Simulation summary

1. pristine Ru(0001), band of the bend of CH bonded to two C and Ru (mixed with the bend of NH bonded to C and Ru; C-C stretch of CH bonded to two C and Ru; the 7th highest in wavenumber of 7 such; 5 modes per cell) at the reacting site after the step aniline → NHPh* + H* (aniline dissociates at a bond to H), simulation cell of 1.0 nm²: r²SCAN+rVV10 (remark: not checked against measurements; the product may have lower forms) infrared intensity (per cell, field normal to the surface) 43 km/mol
2. polar Pca2₁ phase of ZrO2 with 6.25 cat.% Al and F on 3.12% of anion sites, fully relaxed, one Zr30Al2O62F2 SQS, uniform shift-across (SA) switching path through Pbcm, O passing through the cation planes: r²SCAN+rVV10 (remark: this method missed its lab check; real films switch at far lower fields) intrinsic coercive field from the path's steepest slope (forward) 13.2 MV/cm, intrinsic coercive field from the path's steepest slope (backward) 11.2 MV/cm